Task: estimate the r2SCAN+rVV10 result for Os_Mo point defect in suspended monolayer 2H-MoS2 (remark: a lower bound, as the guest's own compounds aren't counted; not checked against measurements).
Answer: formation energy when neutral (Mo-rich, with Os from hcp Os) 3.44 eV and formation energy when neutral (S-rich, with Os from hcp Os) 0.66 eV

Q: What does hybrid DFT (HSE06) give for a vanadium atom replacing one tungsten atom in a freestanding 2H-phase WSe2 monolayer biaxially stretched by 2% (remark: a hybrid suits the metal reservoir poorly; not checked against measurements)?
A: The formation energy when neutral (from bcc V and bcc W) is -0.29 eV.

Q: What does hybrid DFT (HSE06) give for Os_W point defect in suspended monolayer 2H-WS2 (remark: a hybrid suits the metal reservoir poorly; not checked against measurements)?
A: The formation energy when neutral (from hcp Os and bcc W) is 3.27 eV.